Computed values

Compound & Space group & System & Theory & Remark & Result \\
\hline
FeCo5 & P-6m2 & Mn substituting for Fe, 25% Mn & DFT (LDA) & doubtful & density of states within about 0.4 eV of the Fermi level 1.204 states/eV per atom; spin polarisation near the Fermi level -17.87 %; net spin moment of the cell 32.63 μB; largest spin moment on one atom 1.922 μB \\
δ-WN & - & - & DFT (LDA) & - & density of states within about 0.4 eV of the Fermi level 0.523 states/eV per atom \\
PtHg4 & Im-3m & - & DFT (LDA) & - & density of states within about 0.4 eV of the Fermi level 0.051 states/eV per atom \\
tetragonal Ge$_{5}$C & I$\bar{4}$m2 & - & GFN1-xTB (tight binding) & - & density of states within about 0.4 eV of the Fermi level 0.083 states/eV per atom \\
α-Ta$_{2}$C & - & - & DFT (r2SCAN) & - & density of states within about 0.4 eV of the Fermi level 0.231 states/eV per atom \\
orthorhombic Ta$_{2}$Nb$_{2}$AsP$_{3}$ & Pmm2 & Si-on-P substitution (SiP) (next to 6 Nb), 16.7% Si substitution & DFT-PBEsol & doubtful & density of states within about 0.4 eV of the Fermi level 0.320 states/eV per atom \\
orthorhombic TaNbAsP & Imm2 & neutral vacancy on the Nb sublattice (VNb), 36-atom simulation cell & DFT-PBE & - & density of states within about 0.4 eV of the Fermi level 0.397 states/eV per atom \\
rhombohedral Zr$_{3}$Ti$_{2}$N$_{5}$ & R$\bar{3}$m & neutral N self-interstitial ($\mathrm{N_{i}}$), 40-atom simulation cell & DFT-PBE & - & density of states within about 0.4 eV of the Fermi level 0.360 states/eV per atom \\
rhombohedral Pd$_{3}$In$_{2}$PCl & R3m & N-on-P substitution (NP), substitution level 1/4 & DFT (LDA) & - & density of states within about 0.4 eV of the Fermi level 0.411 states/eV per atom \\
NbWSe4 & P-3m1 & Ta substituting for W, 1 in 6 & DFT (LDA) & - & density of states within about 0.4 eV of the Fermi level 0.513 states/eV per atom \\
trigonal TaNbVN$_{3}$ & P3 & neutral vanadium-on-Ta antisite, 36-atom simulation cell & DFT-PBE & - & density of states within about 0.4 eV of the Fermi level 0.226 states/eV per atom \\
trigonal TaNbCN & P3m1 & neutral vacancy on the Nb sublattice (VNb), 36-atom simulation cell & DFT-PBE & - & density of states within about 0.4 eV of the Fermi level 0.477 states/eV per atom \\